Calculated properties

compound, space group, case, functional, formation enthalpy [eV]
tetragonal NaCuSe, "P4/nmm, No. 129", "neutral vacant Cu site, 24-atom supercell, referenced to the pure elements", PBEsol, -0.07